According to HSE06, B2 GdAl (Pm-3m) has a magnetic moment of 3.56 μB per atom.